We ran r2SCAN+D3(BJ) on trigonal Sb4TeSe3Br4 in P3m1 and found that its bulk modulus B0 is 21 GPa.

When tetragonal MnFeAl in P4/nmm is calculated with DFT (PBEsol), the bulk modulus B0 is 174 GPa.

When tetragonal NbV4W5 in P4/mmm is calculated with SevenNet-0 (machine-learned potential), the bulk modulus B0 is 229 GPa.

When cubic V12Mo2SiGe in Fm-3 is calculated with PET-OMAD-S (machine-learned potential), the bulk modulus B0 is 184 GPa.

When orthorhombic CaPdSnGe in Cmc21 is calculated with PET-MAD-S 1.6 (machine-learned potential), the bulk modulus B0 is 66 GPa.

We ran EAM (force field) on rhombohedral ZrAuCu3Ni in R3m and found that its bulk modulus B0 is 149 GPa.

When Y2SnC in R-3m is calculated with PET-OMat-S (machine-learned potential), the bulk modulus B0 is 73 GPa.

When CaMg2P2O8 in P-3 is calculated with DFT (PBEsol), the bulk modulus B0 is 87 GPa.

We ran hybrid DFT (HSE06) on Sr2RhCoSi2 in P-4m2 and found that its bulk modulus B0 is 39 GPa.

When Pd2Ag7 in P-62m is calculated with PET-OMAD-S (machine-learned potential), the bulk modulus B0 is 126 GPa.

We ran DFT (r2SCAN) on monoclinic Be2Si2As3P in C2 and found that its bulk modulus B0 is 88 GPa.

We ran PET-OMat-S (machine-learned potential) on triclinic Pd5S in P-1 and found that its bulk modulus B0 is 145 GPa.

We ran hybrid DFT (HSE06) on hexagonal Sr3Ni in P6322 and found that its bulk modulus B0 is 18 GPa.

We ran PET-MAD-S 1.6 (machine-learned potential) on Au4Ag in I4/m and found that its bulk modulus B0 is 116 GPa.

When rhombohedral CaYPTe in R3m is calculated with hybrid DFT (HSE06), the bulk modulus B0 is 59 GPa.

When monoclinic Ba2Mg6In in C2/m is calculated with PET-OMat-S (machine-learned potential), the bulk modulus B0 is 26 GPa.